First-principles data

Within HSE06, Ni_Ti in anatase TiO2 [I41/amd] (charge +2, spin 1, about C2 symmetry, nucleus: Ti with 6 O at 1.87 to 2.37 Å, 2.37 Å from the atom with the most spin, mean of 2 alike) (remark: not checked against measurements; a lower, rearranged state exists) is found to have a ⁴⁷Ti quadrupolar coupling constant of 33.8 MHz and an electric field gradient asymmetry parameter of 0.18.
Within PBEsol on HSE06 geometries, the Ti_Al-Ga_Al associate in wurtzite AlN [P63mc] (charge 0, spin 1/2, about C1 symmetry, nucleus: Ti with 4 N at 1.96 to 2.05 Å, part of the defect and with the most spin) (remark: not checked against measurements) is found to have a ⁴⁷Ti quadrupolar coupling constant of -30.7 MHz.
Within HSE06, Re on Ti's site in tetragonal SrTiO3 [I4/mcm] (charge 0, spin 3/2, about C4h symmetry, nucleus: Ti with 6 O at 1.93 to 1.96 Å, 3.92 Å from the atom with the most spin, mean of 6 alike) (remark: not checked against measurements; some of the distortion may be the host's own) is found to have a ⁴⁷Ti quadrupolar coupling constant of -4.72 MHz and an electric field gradient asymmetry parameter of 0.23.
Within r2SCAN on HSE06 geometries, the Zr_Hf-Ti_Hf associate in monoclinic HfO2 (charge -2, spin 1, about C1 symmetry, nucleus: Ti with 7 O at 2.14 to 2.34 Å, part of the defect and with the most spin) (remark: not checked against measurements) is found to have a ⁴⁷Ti quadrupolar coupling constant of -19.7 MHz.